DFT results

compound, symmetry, system, method, remark, result, experiment
PdSe2, -, "film, in (11-20) orientation,, ca. 8 Å thick, outermost palladium exchanged for platinum", HISS, -, N(E) within ~0.2 eV of E_F 0.505 states/eV per atom, -
tetragonal Ru2Ge3, -, "S dopant on a Ge site (S(Ge)) (5-fold site), 1-in-24 replacement", DSH, -, calculated largest gap near E_F 0.491 eV; calculated gap between the highest occupied and lowest unoccupied levels 0.125 eV, "undoped Ru2Ge3 (high-temperature, P-4c2): band gap 0.34 eV (thermal gap)"
Sb2S2Se, C2/m, "P dopant on a S site (P(S)) (3-fold site), 1-in-12 replacement", SevenNet-l3i5 (machine-learned potential), doubtful: it includes the strain energy of another functional's geometry, substitution energy 0.97 eV, -
Zr2YN3, P-3m1, "(10-10) slab, 14.2 Å slab", r2SCAN+SOC, -, calculated band gap 0.00 eV, -
V3TiZr2N8, Cm, -, DFT (PBEsol), -, N(E) within ~0.4 eV of E_F 0.445 states/eV per atom, -
GaBa2AsP, Pmmn, "(100) slab, 4.3 Å slab", DFT (r2SCAN), -, N(E) within ~0.2 eV of E_F 0.890 states/eV per atom, -
Cu2In2TeS3, C2, -, DFT (PBEsol), -, heat of formation -0.42 eV/atom, -
InTi6Sb2, P-62m, "(10-10) slab, 6.3 Å slab", DFT (r2SCAN), -, calculated band gap 0.00 eV, -
AlGa3P3Sb, R3m, -, MACE-MPA-0 (machine-learned potential), -, elastic stiffness constant C44 32.01 GPa; ν (Hill average) 0.294; empirical-model Hv 5.184 GPa; isotropic aggregate V_P 5.351 km/s; shear sound speed (polycrystalline) 2.889 km/s; θ_D from elastic constants 338.8 K, -
Cs2H2SSe, P-1, -, r2SCAN+D3(BJ), doubtful: it includes the strain energy of another functional's geometry, heat of formation -0.92 eV/atom, -
ordered CaS0.8Se0.2, C2/m, -, DFT (PBEsol), -, calculated band gap 2.02 eV, -
Zn4YCa, Immm, "(100) slab, 4.4 Å slab", EV93, -, electron work function 3.06 eV, -
Al3ZnCa3Ge2, P-62m, "neutral Al-on-Ge antisite defect (Al(Ge)), 27-atom simulation cell", OFR2, -, N(E) within ~0.4 eV of E_F 0.300 states/eV per atom, -
MgCdZn3Te5, Imm2, -, hybrid DFT (HSE06), -, calculated largest gap near E_F 2.130 eV; calculated gap between the highest occupied and lowest unoccupied levels 2.130 eV, -
Fe2Y3B2N3, I4/mmm, -, DFT (PBEsol), -, frequency of the lowest Γ-point optical mode (negative values denote imaginary frequencies) 125.2 cm^-1, -
Zn2AgSc, Fm-3m, "neutral Sc-on-Ag antisite defect (Sc(Ag)), 32-atom simulation cell, with respect to the elemental phases", DFT (PBEsol), -, E_form 0.26 eV, -